Calculated properties

| Formula | System | Theory | Remark | Result |
|---|---|---|---|---|
| clean m-HfO2(001) | O atom (in C2H5O; bonded to C, and to 2 Hf of the surface) of reacted EtOH (split into C2H5O (on Hf) and H (on O)), coverage 0.95 per nm² | HSE06 ΔSCF on r2SCAN+rVV10 geometries | its lab check passed, but had no case like this; the surface is metastable, as it has a lower form; other products may be lower | core-level O 1s binding energy (from the vacuum level of the adsorbate-free surface, calibrated to one measured line) 537.23 eV; core-level O 1s binding-energy shift (relative to the substrate's own line) 1.18 eV |
| Mo(110) with half a monolayer of O adsorbed at three-fold hollows in a (2×1) pattern | O atom (bonded to S) of intact adsorbed MeSO3H, coverage 0.89 per nm² | PBEsol ΔSCF on r2SCAN+rVV10 geometries | its lab check passed, but had no case like this; at best metastable, as a reacted form is lower | core-level O 1s binding energy (from the Fermi level, calibrated to one measured line) 532.22 eV |
| α-cristobalite SiO2(101) surface with 4.9 single silanol groups per nm² | O atom (in C9H24HfN3O3; bonded to 2 O) of the adsorbed product of the step O-Hf(NEtMe)3* + O3 → O-Hf(NEtMe)2(NMeCHMe-OOOH)* (earlier: Hf(NEtMe)4 binds at O-H and loses NEtMe as HNEtMe), coverage 0.61 per nm² | r2SCAN ΔSCF on r2SCAN+rVV10 geometries | its lab check passed, but had no case like this; the product may have lower forms; less sure, as electrons probably drifted into a level that the hole pulls down | core-level O 1s binding energy (from the vacuum level of the adsorbate-free surface, calibrated to one measured line) 539.97 eV; core-level O 1s binding-energy shift (relative to the substrate's own line) 1.99 eV; final-state (screening) part of the O 1s shift (relative to the substrate's own line) -1.19 eV |
| a-Al2O3 with OH coverage of 7.2 nm⁻² | surface O atom (bonded to H and 2 Al; donating an H bond to O; 2.5 Å below the adsorbate-free surface's top heavy atom) beside intact adsorbed thiophene, coverage 0.90 per nm² | HSE06 ΔSCF on r2SCAN+rVV10 geometries | its lab check passed, but had no case like this; one small patch, and a learned potential made the glass; the surface is metastable, as it has a lower form; a bond of the surface opens | core-level O 1s binding energy (from the vacuum level of the adsorbate-free surface, calibrated to one measured line) 537.65 eV; core-level O 1s binding-energy shift (relative to the substrate's own line) 1.66 eV |
| bare (110) face of RuAl | O atom (bonded to C, and to Ru of the surface; one of 3 alike) of intact adsorbed dicobalt hexacarbonyl tert-butylacetylene, coverage 1.00 per nm² | PBEsol ΔSCF on r2SCAN+rVV10 geometries | its lab check passed, but had no case like this; at best metastable, as a reacted form is lower | core-level O 1s binding energy (from the Fermi level, calibrated to one measured line) 531.04 eV |
| a-InGaZnO4 with OH coverage of 6.9 nm⁻² | surface O atom (bonded to H and Ga, and to Ru of the adsorbate; donating an H bond to O; 0.4 Å below the adsorbate-free surface's top heavy atom) beside intact adsorbed RuO4, coverage 0.86 per nm² | r2SCAN ΔSCF on r2SCAN+rVV10 geometries | its lab check passed, but had no case like this; one small patch, and a learned potential made the glass; the surface is metastable, as it has a lower form; less sure, as electrons probably drifted into a level that the hole pulls down | core-level O 1s binding energy (from the vacuum level of the adsorbate-free surface, calibrated to one measured line) 536.14 eV; core-level O 1s binding-energy shift (relative to the substrate's own line) 1.60 eV; final-state (screening) part of the O 1s shift (relative to the substrate's own line) 1.06 eV |
| clean (111) surface of iridium | O atom (bonded to C) of intact adsorbed CO, coverage 0.98 per nm² | r2SCAN ΔSCF on r2SCAN+rVV10 geometries | - | core-level O 1s binding energy (from the Fermi level, calibrated to one measured line) 532.08 eV |
| amorphous SiO2 between Ru(0001) electrodes with 1.1 more O per nm² | O atom (bonded to 2 Si at 1.62 to 1.67 Å with an angle of 127°; 2.6 Å from the defect's centre; 4.1 Å into the amorphous SiO2 from the electrode's outer plane) at an O vacancy (3.8 Å into the amorphous SiO2 from the electrode's outer plane) in a stack | r2SCAN ΔSCF | atoms' shifts narrowly missed their lab check; one small model of the interface; the oxide's binding energies are probably too high | core-level O 1s binding energy (from the Fermi level, calibrated to one measured line) 532.31 eV |
| 1 ML H(fcc)/Ru(0001) | O atom (bonded to 3 Ru of the surface) of adsorbed atomic O, coverage 0.99 per nm² | r2SCAN ΔSCF on r2SCAN+rVV10 geometries | at best metastable, as a reacted form is lower; a bond of the surface opens | core-level O 1s binding energy (from the Fermi level, calibrated to one measured line) 529.97 eV |
| β-Si3N4(0001) with 6.0 NH2 and 6.0 NH per nm² | O atom (in C4H10AlO; bonded to C and Al; accepting 3 H bonds from N) of the adsorbed product of the step N-H* + AlMe2(OiPr) → N-AlMe(OiPr)* + CH4, coverage 0.67 per nm² | HSE06 ΔSCF on r2SCAN+rVV10 geometries | its lab check passed, but had no case like this; the product may have lower forms | core-level O 1s binding energy (from the vacuum level of the adsorbate-free surface, calibrated to one measured line) 534.70 eV |
| m-HfO2(010) with TiN(001) top and bottom electrodes | O atom (bonded to 1 Hf at 1.94 Å, 1 Ti at 2.00 Å and 1 Y at 2.10 Å; bonded to the added Y; 1.9 Å into the monoclinic HfO2(010) from the electrode's outer plane) at Y on Hf's site (2.8 Å into the monoclinic HfO2(010) from the electrode's outer plane) in a stack | r2SCAN ΔSCF | atoms' shifts narrowly missed their lab check; one small model of the interface; the stack has a lower, rebuilt form; the oxide's binding energies are probably too high | core-level O 1s binding energy (from the Fermi level, calibrated to one measured line) 530.44 eV |
| NiSi(010) (clean surface, Pnma indexing, b = shortest axis) | O atom (bonded to C; one of 4 alike) of intact adsorbed Mo(CO)6, coverage 0.89 per nm² | PBEsol ΔSCF on r2SCAN+rVV10 geometries | its lab check passed, but had no case like this; the thin slab distorts; the surface is metastable, as it has a lower form; at best metastable, as a reacted form is lower; a bond of the surface opens | core-level O 1s binding energy (from the Fermi level, calibrated to one measured line) 532.73 eV |
| bare MgO(100) | surface O atom (bonded to 4 Mg, and to Si of the adsorbate; 0.5 Å above the adsorbate-free surface's top heavy atom) beside the adsorbed product of the step SiMe3(NMe2) → SiMe3* + NMe2*, coverage 0.71 per nm² | r2SCAN ΔSCF on r2SCAN+rVV10 geometries | its lab check passed, but had no case like this; the product may have lower forms | core-level O 1s binding energy (from the vacuum level of the adsorbate-free surface, calibrated to one measured line) 535.59 eV; core-level O 1s binding-energy shift (relative to the substrate's own line) 1.72 eV; initial-state part of the O 1s shift (relative to the substrate's own line) 1.80 eV; final-state (screening) part of the O 1s shift (relative to the substrate's own line) -0.08 eV |
| hydroxylated (0001) surface of wurtzite ZnO with 5.6 bridging OH groups per nm² | surface O atom (bonded to H and Zn; accepting an H bond from O; 0.6 Å above the adsorbate-free surface's top heavy atom) beside intact adsorbed acetic acid, coverage 0.92 per nm² | HSE06 ΔSCF on r2SCAN+rVV10 geometries | the slab has an unscreened polarization field; the slab's own field lowers the top's lines by roughly 0.2 eV against the substrate's; at best metastable, as a reacted form is lower; a bond of the surface opens | core-level O 1s binding energy (from the vacuum level of the adsorbate-free surface, calibrated to one measured line) 534.14 eV; core-level O 1s binding-energy shift (relative to the substrate's own line) 1.03 eV |
| W(110)–amorphous Al2O3–W(110) junction with O added at an areal density of 6.2 nm⁻² | O atom (bonded to 3 W at 2.04 to 2.20 Å; 1.3 Å outside the electrode's outer plane) in a stack | LAK ΔSCF on r2SCAN geometries | atoms' shifts narrowly missed their lab check; one small model of the interface; the stack has a lower, rebuilt form; the oxide's binding energies are probably too high | core-level O 1s binding energy (from the Fermi level, calibrated to one measured line) 530.63 eV |